DFT results

formula	symmetry	system	method	enthalpy of formation [eV per atom]
Ir3S8	R-3	-	r2SCAN	-0.44
K2CrCl4F	P4/mmm	-	r2SCAN+U	-2.14
Eu1 La1 Mg1	#69	-	PBE	0.02
potassium hexafluoronickelate(III)	#166	-	r2SCAN+U	-2.61
LiNd2IrO6	P21/c	-	PBE	-2.28
CaBe(CO3)2	P-4	-	HSE06	-2.11
zirconium cobalt hydride	#63	-	PBE	-0.41
Fe1 La1 Ni2	#12	-	r2SCAN	-0.09
KRe2P2	I4/mmm	-	r2SCAN	-0.33
Rb4MgHgTe4	I222	-	PBE	-0.91
Ge1 Ir1 Pb1 Sr5	#69	-	r2SCAN	-0.56
Ge1 Lu3 N1 O5	#36	-	PBE	-2.69
Be1 Li1 N1	#62	-	r2SCAN+rVV10	-0.93
As2 Cu1 Y1	#129	nonmagnetic calculation	r2SCAN	-0.93
P4 Ru1 Si4	#1	-	r2SCAN+rVV10	-0.42
Co8 P1	#65	-	r2SCAN	-0.03